DFT results

crystal, space group, functional, result
(20-23)-oriented Co3 Ga1 Nb2 surface, P63/mmc, DFT (r2SCAN), surface energy 2.6 J/m²
Hf2Sb3Te, Pnnm, "r2SCAN+rVV10, from the optical spectrum", intraband plasma energy ħω_p 2.11 eV
Y5In2O2, Imma, DFT (r2SCAN), "300 K resistivity of 8-nm-wide square nanowires from r2SCAN, corrected for spin-orbit interaction where applicable 89.8 μΩ·cm; Drude relaxation time at 300 K (r2SCAN, with any spin-orbit correction) 12.0 fs; electrical resistivity due to phonon scattering at 77 K in the Ziman approximation, using r2SCAN with any correction for spin-orbit interaction 20.49 μΩ·cm; bare plasma frequency from the r2SCAN functional, after any correction for spin-orbit effects 1.92 eV; temperature coefficient of the phonon-limited resistivity at 300 K 0.360 % per K; maximum-to-minimum directional resistivity ratio from r2SCAN with any spin-orbit coupling correction 2.31"
Cu2 Fe5 Li5 O12, C2, r2SCAN+U, shear modulus 77 GPa; Young's modulus E 195 GPa